Crystal; Space group; Case; Method; Result
Na7Ca2Pd; Cmcm; (131) surface plane; r2SCAN meta-GGA; vacuum work function 2.9 eV
half-Heusler TiNiSb; -; (100) surface plane; r²SCAN+rVV10; specific surface energy 1.6 J m⁻²
HgCdTeSe; R3m; temperature: 300, bands: hse06, doping: 20; Boltzmann transport at a constant relaxation time (r²SCAN's bands fitted to HSE06's, with spin-orbit coupling); "p-type PF_max (300 K, τ = 10 fs) 3.2 μW/(cm K²); best-axis power factor S²σ at optimal hole doping at 300 K for a relaxation time of 10 fs 4.6 μW/(cm K²); best-to-worst-axis S²σ ratio at 300 K, at the hole concentration that maximizes the best-axis S²σ 17.3"
Fe3Al2Si3; P-1; (10-2) surface plane, spin-unpolarized; r2SCAN meta-GGA; specific surface energy 2.1 J m⁻²
CdSbAs; I212121; -; r²SCAN+rVV10; "ρ_calc 6.19 g cm⁻³; decomposition energy (negative if stable) 9 meV atom⁻¹; atomization energy per atom 2.48 eV atom⁻¹"
NaMgCdAlTe4; I-4; -; HSE06 hybrid DFT; "theoretical direct gap E_g^dir 2.50 eV; ρ_calc 4.19 g cm⁻³; decomposition energy (negative if stable) 15 meV atom⁻¹"
ZrSnO4; Pc; -; HSE06 hybrid DFT; theoretical E_gap 4.8 eV
ScW2C3; P63/mmc; -; DFT (PBEsol); volume per atom 11 Å3/atom
Ba(O2)3; C2/c; -; r2SCAN meta-GGA; theoretical E_gap 0.5 eV
MoRuGe; F-43m; -; HSE06 hybrid DFT; theoretical E_gap 0.1 eV
MgSb2Te4; R-3m; -; derived from AMSET without the carriers' screening of phonons (r²SCAN's bands fitted to HSE06's, with spin-orbit coupling), and from the phonons' Boltzmann equation (r²SCAN+rVV10); peak dimensionless figure of merit for electron carriers at 300 K with the calculated phonon thermal conductivity κ_ph 0.07
CaGaB2O5(OH); Pna21; -; r²SCAN, without spin-orbit coupling, over all directions; m_e* 0.54 m₀
MoBO3; R-3c; -; r²SCAN+U; "ρ_calc 5.06 g cm⁻³; decomposition energy (negative if stable) -105 meV atom⁻¹"
YWC2; Pnma; (102) surface plane; r2SCAN meta-GGA; specific surface energy 1.9 J m⁻²
GaAlN2; Pmn21; -; DD-r²SCANH with spin-orbit coupling; lowest direct band-to-band transition energy minus band gap in DD-r2SCANH 0.06 eV
SiB8O8F12; P1; -; r2SCAN meta-GGA; enthalpy of formation -2.9 eV atom⁻¹
LiGa3N3H; P3m1; temperature: 300; Boltzmann equation in PET-MAD, on a structure that the potential relaxed and DFT didn't; "average phonon thermal conductivity at 300 K from Boltzmann transport with an ML potential 43.94 W/mK; lattice contribution to the thermal conductivity at 300 K, maximum over all directions (Boltzmann transport, machine-learnt potential) 62.82 W/mK; κ_L along the lowest-κ direction at 300 K (MLIP, BTE) 6.17 W/mK; κ_L,max/κ_L,min at 300 K (MLIP, BTE) 10.18; isotopically pure mean κ_L at 300 K (MLIP, BTE) 46.02 W/mK; MLIP-BTE average phonon linewidth normalized by frequency at 300 K 1.08 %"
BaAl2Ge2; I4/mmm; -; r²SCAN with the coupling to phonons; electronic heat capacity coefficient γ_el (r2SCAN functional) 3.21 mJ/(mol K²)
W; Im-3m; -; r2SCAN meta-GGA; "ω_p,mid/ω_p,max (principal values) 1; solar absorptance α_s (flat surface) 39 %; daylight transmittance at a film thickness of 200 nm 0.00 %; −ε′/ε″ (555 nm) 0.00; reflectance (555 nm) 56 %; polarization-dependent reflectance difference (555 nm) 0 points"
Zn2In3VO9; Cmcm; -; r2SCAN meta-GGA; "Raman shift of the strongest line above 50 cm⁻¹ 801 cm^-1; differential Raman cross-section per unit volume of the most intense peak above 50 cm⁻¹ 1188.1 10⁻⁹ per cm and steradian; Raman efficiency summed over all non-longitudinal modes above 50 cm⁻¹ 2029.2 10⁻⁹ per cm and steradian; area of the most intense Raman band as a percentage of the total spectral area 59 %; ω_max(Γ) without LO-TO splitting 802 cm^-1"
K3Fe2Sc(SeO3)6; P-31m; -; r2SCAN meta-GGA; "site magnetic moment (max.) 3.96 μ_B; J_s 0.00 T; energetic preference for ferromagnetism over the lowest-lying alternative ordering -19 meV per magnetic atom"
Chevrel-phase LaMo6Se8; -; -; r2SCAN meta-GGA; enthalpy of formation -0.9 eV atom⁻¹
HfTa2Cu; P4/nmm; -; r2SCAN meta-GGA; net magnetization 0.0 μB/atom
Cu3Ge (copper germanide); I4/mmm; (213) surface plane; r2SCAN meta-GGA; specific surface energy 1.1 J m⁻²